Computed values

Within DD-r2SCAN, the Mg–B complex (Mg_Al–B_Al) in w-AlN (most stable geometry for each charge state) (remark: not checked against measurements) is found to have an algebraically smallest eigenvalue of P_ij, the elastic dipole tensor, in the +1 charge state with E_F at the valence-band edge (positive if the crystal expands) of -3.3 eV, a middle of the three eigenvalues of the elastic dipole P, charge state q = +1, Fermi level pinned at the VBM, P > 0 for expansion of 2.7 eV and a P_max(q = +1, E_F = E_VBM), largest eigenvalue of the elastic dipole tensor (positive = expansion) of 7.5 eV. Within DD-r2SCAN, a Fe-for-Zr substitution (Fe_Zr) in monoclinic ZrO₂ (P2₁/c) (most stable geometry for each charge state) (remark: the supercell may bias an open shell's anisotropy; not checked against measurements) is found to have an algebraically smallest eigenvalue of P_ij, the elastic dipole tensor, in the -1 charge state with E_F at the valence-band edge (positive if the crystal expands) of -8.0 eV, a middle of the three eigenvalues of the elastic dipole P, charge state q = -1, Fermi level pinned at the VBM, P > 0 for expansion of -2.5 eV and a P_max(q = -1, E_F = E_VBM), largest eigenvalue of the elastic dipole tensor (positive = expansion) of 0.0 eV. Within hybrid DFT (HSE06), F on O's site next to interstitial H in ZrSiO4 (I41/amd) (in its lowest form at each charge) (remark: the supercell may bias an open shell's anisotropy; not checked against measurements) is found to have an algebraically smallest eigenvalue of P_ij, the elastic dipole tensor, in the -1 charge state with E_F at the valence-band edge (positive if the crystal expands) of 5.4 eV, a middle of the three eigenvalues of the elastic dipole P, charge state q = -1, Fermi level pinned at the VBM, P > 0 for expansion of 7.8 eV and a P_max(q = -1, E_F = E_VBM), largest eigenvalue of the elastic dipole tensor (positive = expansion) of 15.7 eV. Within DD-r2SCAN, interstitial W in wurtzite GaN (P63mc) (in its lowest form at each charge) (remark: not checked against measurements) is found to have an algebraically smallest eigenvalue of P_ij, the elastic dipole tensor, in the +3 charge state with E_F at the valence-band edge (positive if the crystal expands) of 17.7 eV, a middle of the three eigenvalues of the elastic dipole P, charge state q = +3, Fermi level pinned at the VBM, P > 0 for expansion of 31.5 eV and a P_max(q = +3, E_F = E_VBM), largest eigenvalue of the elastic dipole tensor (positive = expansion) of 31.8 eV. Within DD-r2SCAN, an Ag-for-Ga substitution (Ag_Ga) in InGaZnO₄ (P2/m) (cation-ordered structure, lowest-energy configuration for each charge state) (remark: not checked against measurements) is found to have an algebraically smallest eigenvalue of P_ij, the elastic dipole tensor, in the 0 charge state (positive if the crystal expands) of 4.1 eV, an intermediate eigenvalue of the elastic dipole tensor in charge state 0 (positive for lattice expansion) of 10.4 eV and a largest eigenvalue of the defect force-dipole tensor at charge 0 (positive when the defect expands the lattice) of 11.8 eV. The H–vacancy complex (Hᵢ–V_Al) in alpha-Al₂O₃ (R3̄c) (most stable geometry for each charge state) was studied in hybrid DFT (HSE06) (remark: the spin is unsure; the supercell may bias an open shell's anisotropy; not checked against measurements), where its algebraically smallest eigenvalue of P_ij, the elastic dipole tensor, in the 0 charge state (positive if the crystal expands) equals 1.7 eV, its intermediate eigenvalue of the elastic dipole tensor in charge state 0 (positive for lattice expansion) equals 5.7 eV and its largest eigenvalue of the defect force-dipole tensor at charge 0 (positive when the defect expands the lattice) equals 9.7 eV. Within DFT-PBEsol, Ga on Rh's site next to a vacancy of Rh in Rh (Fm-3m) (in the lowest form on its migration path) (remark: this method missed its lab check) is found to have a lowest principal value of the force dipole tensor (positive when it dilates the crystal) of -8.1 eV, an intermediate principal elastic dipole component (sign convention: positive = expansive) of -7.9 eV and a largest principal value of the elastic dipole tensor (positive for lattice expansion) of -7.7 eV. Pb on Si's site in alpha-quartz SiO2 (P3221) (in its lowest form at each charge) was studied in DD-r2SCAN (remark: a doubtful state; not checked against measurements), where its algebraically smallest eigenvalue of P_ij, the elastic dipole tensor, in the -2 charge state with E_F at the valence-band edge (positive if the crystal expands) equals 0.0 eV, its middle of the three eigenvalues of the elastic dipole P, charge state q = -2, Fermi level pinned at the VBM, P > 0 for expansion equals 5.7 eV and its P_max(q = -2, E_F = E_VBM), largest eigenvalue of the elastic dipole tensor (positive = expansion) equals 14.0 eV. Interstitial N in hcp Ru (P63/mmc) (in the lowest form on its migration path) was studied in RPBE (remark: a rival form or path lies close; the same calculation in PBEsol missed its lab check), where its lowest principal value of the force dipole tensor (positive when it dilates the crystal) equals 14.9 eV, its intermediate principal elastic dipole component (sign convention: positive = expansive) equals 14.9 eV and its largest principal value of the elastic dipole tensor (positive for lattice expansion) equals 15.8 eV. A Ta-vacancy complex (V_Al–Ta_Al) in fcc Al (most stable configuration on the diffusion path) was studied in DFT-PBEsol (remark: this method missed its lab check), where its lowest principal value of the force dipole tensor (positive when it dilates the crystal) equals -4.2 eV, its intermediate principal elastic dipole component (sign convention: positive = expansive) equals -2.7 eV and its largest principal value of the elastic dipole tensor (positive for lattice expansion) equals -2.7 eV. The O–O complex (Oᵢ–Oᵢ) in monoclinic HfO₂ (P2₁/c) (most stable geometry for each charge state) was studied in DFT (r2SCAN) (remark: not checked against measurements), where its algebraically smallest eigenvalue of P_ij, the elastic dipole tensor, in the +2 charge state with E_F at the valence-band edge (positive if the crystal expands) equals 4.8 eV, its middle of the three eigenvalues of the elastic dipole P, charge state q = +2, Fermi level pinned at the VBM, P > 0 for expansion equals 13.3 eV and its P_max(q = +2, E_F = E_VBM), largest eigenvalue of the elastic dipole tensor (positive = expansion) equals 16.6 eV. A Rh substitutional (Rh_C) in cubic diamond (C) (most stable geometry for each charge state) was studied in DFT (r2SCAN), where its algebraically smallest eigenvalue of P_ij, the elastic dipole tensor, in the 0 charge state (positive if the crystal expands) equals 31.0 eV, its intermediate eigenvalue of the elastic dipole tensor in charge state 0 (positive for lattice expansion) equals 31.0 eV and its largest eigenvalue of the defect force-dipole tensor at charge 0 (positive when the defect expands the lattice) equals 42.7 eV. Interstitial H next to interstitial O in diamond cubic Si (Fd-3m) (in its lowest form at each charge) was studied in DFT (r2SCAN), where its algebraically smallest eigenvalue of P_ij, the elastic dipole tensor, in the +1 charge state with E_F at the valence-band edge (positive if the crystal expands) equals 5.8 eV, its middle of the three eigenvalues of the elastic dipole P, charge state q = +1, Fermi level pinned at the VBM, P > 0 for expansion equals 8.0 eV and its P_max(q = +1, E_F = E_VBM), largest eigenvalue of the elastic dipole tensor (positive = expansion) equals 17.0 eV. Within DFT (r2SCAN), the vacancy–O complex (V_S–O_S) in zincblende ZnS (F4̄3m) (most stable configuration on the diffusion path) (remark: not checked against measurements) is found to have an algebraically smallest eigenvalue of P_ij, the elastic dipole tensor, in the +2 charge state with E_F at the valence-band edge (positive if the crystal expands) of -0.4 eV, a middle of the three eigenvalues of the elastic dipole P, charge state q = +2, Fermi level pinned at the VBM, P > 0 for expansion of 0.0 eV and a P_max(q = +2, E_F = E_VBM), largest eigenvalue of the elastic dipole tensor (positive = expansion) of 3.2 eV. A phosphorus–gallium divacancy (V_P–V_Ga) in 3C-GaP (most stable geometry for each charge state) was studied in DD-r2SCAN (remark: not checked against measurements), where its algebraically smallest eigenvalue of P_ij, the elastic dipole tensor, in the 0 charge state (positive if the crystal expands) equals -2.7 eV, its intermediate eigenvalue of the elastic dipole tensor in charge state 0 (positive for lattice expansion) equals 2.4 eV and its largest eigenvalue of the defect force-dipole tensor at charge 0 (positive when the defect expands the lattice) equals 2.4 eV. Interstitial Si (Siᵢ) in β-SiC (most stable geometry for each charge state) was studied in DFT (r2SCAN) (remark: not checked against measurements), where its algebraically smallest eigenvalue of P_ij, the elastic dipole tensor, in the +3 charge state with E_F at the valence-band edge (positive if the crystal expands) equals 12.2 eV, its middle of the three eigenvalues of the elastic dipole P, charge state q = +3, Fermi level pinned at the VBM, P > 0 for expansion equals 13.7 eV and its P_max(q = +3, E_F = E_VBM), largest eigenvalue of the elastic dipole tensor (positive = expansion) equals 13.7 eV. Within DFT (r2SCAN), an interstitial Fe atom (Feᵢ) in Ge-I (most stable geometry for each charge state) is found to have an algebraically smallest eigenvalue of P_ij, the elastic dipole tensor, in the +1 charge state with E_F at the valence-band edge (positive if the crystal expands) of 3.7 eV, a middle of the three eigenvalues of the elastic dipole P, charge state q = +1, Fermi level pinned at the VBM, P > 0 for expansion of 3.7 eV and a P_max(q = +1, E_F = E_VBM), largest eigenvalue of the elastic dipole tensor (positive = expansion) of 4.9 eV. A vacancy of N next to a vacancy of Si in Si2N2O (Cmc21) (in its lowest form at each charge) was studied in DFT (r2SCAN) (remark: the supercell may bias an open shell's anisotropy; not checked against measurements), where its algebraically smallest eigenvalue of P_ij, the elastic dipole tensor, in the 0 charge state (positive if the crystal expands) equals -42.5 eV, its intermediate eigenvalue of the elastic dipole tensor in charge state 0 (positive for lattice expansion) equals 0.1 eV and its largest eigenvalue of the defect force-dipole tensor at charge 0 (positive when the defect expands the lattice) equals 1.1 eV. A nitrogen–boron divacancy (V_N–V_B) in BN (F4̄3m) (most stable geometry for each charge state) was studied in hybrid DFT (HSE06) (remark: not checked against measurements), where its algebraically smallest eigenvalue of P_ij, the elastic dipole tensor, in the -2 charge state with E_F at the valence-band edge (positive if the crystal expands) equals -1.0 eV, its middle of the three eigenvalues of the elastic dipole P, charge state q = -2, Fermi level pinned at the VBM, P > 0 for expansion equals -1.0 eV and its P_max(q = -2, E_F = E_VBM), largest eigenvalue of the elastic dipole tensor (positive = expansion) equals 0.2 eV. A Se-for-O substitution (Se_O) in beta-Ga₂O₃ (most stable geometry for each charge state) was studied in DD-r2SCAN (remark: not checked against measurements), where its algebraically smallest eigenvalue of P_ij, the elastic dipole tensor, in the +2 charge state with E_F at the valence-band edge (positive if the crystal expands) equals 6.9 eV, its middle of the three eigenvalues of the elastic dipole P, charge state q = +2, Fermi level pinned at the VBM, P > 0 for expansion equals 19.5 eV and its P_max(q = +2, E_F = E_VBM), largest eigenvalue of the elastic dipole tensor (positive = expansion) equals 26.6 eV. Within DFT-PBEsol, an interstitial Sn atom (Snᵢ) in hexagonal La₂O₃ (P3̄m1) (most stable configuration on the diffusion path) (remark: not checked against measurements) is found to have an algebraically smallest eigenvalue of P_ij, the elastic dipole tensor, in the 0 charge state (positive if the crystal expands) of 18.6 eV, an intermediate eigenvalue of the elastic dipole tensor in charge state 0 (positive for lattice expansion) of 27.7 eV and a largest eigenvalue of the defect force-dipole tensor at charge 0 (positive when the defect expands the lattice) of 33.2 eV. Within DD-r2SCAN, F on O's site next to Ga on Hf's site in HfZrO4 (Pc) (an ordered alloy, in its lowest form at each charge) (remark: not checked against measurements) is found to have an algebraically smallest eigenvalue of P_ij, the elastic dipole tensor, in the 0 charge state (positive if the crystal expands) of -5.8 eV, an intermediate eigenvalue of the elastic dipole tensor in charge state 0 (positive for lattice expansion) of -2.7 eV and a largest eigenvalue of the defect force-dipole tensor at charge 0 (positive when the defect expands the lattice) of 4.4 eV. Within DD-r2SCAN, F on O's site in cubic Sc2O3 (Ia-3) (in its lowest form at each charge) (remark: not checked against measurements) is found to have an algebraically smallest eigenvalue of P_ij, the elastic dipole tensor, in the +1 charge state with E_F at the valence-band edge (positive if the crystal expands) of 0.4 eV, a middle of the three eigenvalues of the elastic dipole P, charge state q = +1, Fermi level pinned at the VBM, P > 0 for expansion of 1.6 eV and a P_max(q = +1, E_F = E_VBM), largest eigenvalue of the elastic dipole tensor (positive = expansion) of 1.8 eV. Within DFT (r2SCAN), a Ge-for-Si substitution (Ge_Si) in β-Si₃N₄ (most stable geometry for each charge state) (remark: not checked against measurements) is found to have an algebraically smallest eigenvalue of P_ij, the elastic dipole tensor, in the -2 charge state with E_F at the valence-band edge (positive if the crystal expands) of 4.4 eV, a middle of the three eigenvalues of the elastic dipole P, charge state q = -2, Fermi level pinned at the VBM, P > 0 for expansion of 5.5 eV and a P_max(q = -2, E_F = E_VBM), largest eigenvalue of the elastic dipole tensor (positive = expansion) of 21.4 eV.